rutile TiO₂, interstitial Cl (Clᵢ) diffusion, q = -1 / r²SCAN (remark: r2SCAN's barrier changed by +0.42 eV from the smaller supercell to the larger, so it may not be converged in the cell's size; In r2SCAN another form that isn't compact lies up to 0.5 eV below the one that the barrier counts from; this method missed its lab check) / energy barrier for migration in three dimensions 1.44 eV
In2O3, Al migration by the interstitial mechanism, bixbyite, charge +3 / HSE06 (remark: this method missed its lab check) / energy barrier for migration in three dimensions 1.75 eV
bixbyite Y₂O₃ (Ia-3, cubic), interstitial Mo (Moᵢ) diffusion, q = +2, unpaired electrons: 2 / r²SCAN (remark: If the spin changes on the way, to 4 unpaired electrons, the barrier in r2SCAN could be as low as 2.21 eV; If the spin changes on the way, to 4 unpaired electrons, the barrier in HSE06 could be as low as 2.28 eV) / 3D migration energy barrier Em 2.58 eV
3C-SiC (F-43m, cubic), V_{Si}-mediated P_{Si} diffusion, q = 0, unpaired electrons: 1 / r²SCAN / 3D migration energy barrier Em 4.47 eV / highest TS energy among impurity hops 4.47 eV
α-quartz SiO₂, V_{O}-mediated S_{O} diffusion, q = 0 / CCSD(T) embedded in RPA+ (remark: At the highest saddle the closed shell isn't the lowest electronic state; A doubles amplitude reaches 0.19, so one determinant may be a poor start; this method missed its lab check) / migration energy along the [0 0 1] direction 5.25 eV
zinc-blende BAs (F-43m, cubic), V_{B}-mediated Ca_{B} diffusion, q = -4 / HSE06 (remark: The guest and the vacancy have formal charges of one sign, so they may repel, and be kept together only by the definition; The r2SCAN search in 216 sites also met a path whose top is at only about 3.2 eV) / 3D migration energy barrier Em 3.99 eV
ordered zinc-blende SiGe, interstitial Ag (Agᵢ) diffusion, q = +1 / RPA+ on HSE06's orbitals / energy barrier for migration in three dimensions 0.41 eV
cubic Ca₁₆Si₁₇N₃₄ (F-43m, cubic), Ca vacancy migration, path: the easiest / r²SCAN on a learned potential's paths / migration energy 2.06 eV
bulk 2H-WS₂, interstitial H (Hᵢ) diffusion, q = +1 / RPA+ on HSE06's orbitals (remark: The program warned of gap_may_close; this method missed its lab check) / E_mig (within the (0 0 1) plane) 0.36 eV
tetragonal FeGe₂ (I4/mcm, tetragonal), Fe vacancy migration, path: the easiest / r²SCAN on a learned potential's paths / migration energy 1.67 eV
orthorhombic YF₃, Y vacancy migration, q = -3 / HSE06 (remark: not checked against measurements) / energy barrier of the shortest elementary jump (3.59 Å) 2.65 eV
tetragonal SrTiO₃ (I4/mcm, tetragonal), interstitial Br (Brᵢ) diffusion, q = +1 / r²SCAN (remark: The lowest form's or the saddle's largest moves, in the smaller cell and then in HSE06, add up to over 0.8 Å, so HSE06's value is less sure) / 3D migration energy barrier Em 1.20 eV
zinc-blende ZnS, interstitial O (Oᵢ) diffusion, q = 0 / r²SCAN (remark: this method missed its lab check) / energy barrier for migration in three dimensions 1.45 eV
HfZrO4 (Pc), Pd migration by the interstitial mechanism, ordered ferroelectric, charge 0 / HSE06 / migration energy along [1 0 0] 0.88 eV
HfO2, P migration by the interstitial mechanism, monoclinic, charge +5 / HSE06 (remark: this method missed its lab check) / E_mig (within the (1 0 0) plane) 2.44 eV
diamond-cubic C, interstitial Mg (Mgᵢ) diffusion, q = +2 / RPA+ on HSE06's orbitals / energy barrier for migration in three dimensions 2.14 eV